First-principles data

Within r²SCAN+rVV10, one Cl2 molecule in porous low-k organosilicate glass (SiCOH) with two methyl groups per three Si atoms (simulated as Si27C18O45H54) (site of lowest insertion energy in one supercell, nearest atom of the unperturbed glass 2.5 Å from its center, tightest contact Cl–H 2.86 Å, thermal motion neglected) (remark: the glass is a bond-switching model; for the intact gas, which may also react with the glass) is found to have a harmonic wavenumber of the guest with the glass held still (highest mode) of 540 cm-1, a harmonic wavenumber of the guest with the glass held still (2nd highest mode) of 80 cm-1, a harmonic wavenumber of the guest with the glass held still (3rd highest mode) of 80 cm-1, a harmonic wavenumber of the guest with the glass held still (4th highest mode) of 60 cm-1, a harmonic wavenumber of the guest with the glass held still (5th highest mode) of 40 cm-1 and a harmonic wavenumber of the guest with the glass held still (6th highest mode) of 20 cm-1. perovskite SrTiO3 with 1 Y substituting for Ti and 1 H interstitial per 4 formula units (lowest-energy config. found, stress = 0, SG P1, pseudocubic a ≤ b ≤ c, single domain, 0 K, const. strain) was studied in DFT (LDA) (remark: the same calculation in r2SCAN+rVV10 missed its lab check; the cell is polar, so this may be a frozen ferroelectric's response; omits the quantum motion that keeps real SrTiO3 non-polar), where its permittivity between fields of ±1 MV/cm (along a) equals 71.1, its polarization induced by 1 MV/cm (along a, in the stiffer sense) equals 5.72 μC/cm², its energy density stored at 1 MV/cm (along a, in the stiffer sense) equals 2.74 J/cm³, its polarization induced by 1 MV/cm (along a, in the softer sense) equals 6.70 μC/cm² and its energy density stored at 1 MV/cm (along a, in the softer sense) equals 3.34 J/cm³.